Calculated properties

HSE06 predicts that the (11-20) surface of MgTi5 [P-6m2] (8.8 Å film) (remark: doubtful: it includes the strain energy of another functional's geometry) has a surface energy γ of 1.8 J/m².
r²SCAN predicts that a (010)-oriented surface of Ti₂W [P2₁/m] (11.2 Å film) has a surface energy γ of 2.2 J/m².
SOGGA predicts that a (101)-oriented surface of CaMg₅Y₄ [P4/mmm] (11.1 Å film) (remark: doubtful: it includes the strain energy of another functional's geometry) has a surface energy γ of 1.1 J/m².
EAM (force field) predicts that a (110)-oriented surface of Fe₅Pt₂Pd₂Ni [P4mm] (3.7 Å film) has a surface energy γ of 2.1 J/m².
r²SCAN+SOC gives a (0001)-oriented surface of WCuAl [P3₁12] (10.6 Å film) (remark: doubtful: it includes the strain energy of another functional's geometry) a surface energy γ of 1.8 J/m².
HSE06 gives a (112̄0)-oriented surface of RuRh₂Pd [R3̄m] (8.0 Å film) (remark: doubtful: it includes the strain energy of another functional's geometry) a surface energy γ of 2.4 J/m².
WC predicts that the (100) surface of K2MgGeS4 [C2] (3.5 Å film) (remark: doubtful: it includes the strain energy of another functional's geometry) has a surface energy γ of 0.3 J/m².
HSE06 predicts that a (112̄0)-oriented surface of RuNiCu₂ [R3m] (7.7 Å film) (remark: doubtful: it includes the strain energy of another functional's geometry) has a surface energy γ of 2.1 J/m².